Simulation summary

rhombohedral ZnGaPS in R3m, no. 160, start: r²SCAN
functional: G0W0 from r2SCAN
least direct gap by G0W0 from r2SCAN: 3.10 eV
excess of the least direct gap over the band gap by G0W0 from r2SCAN: 0.10 eV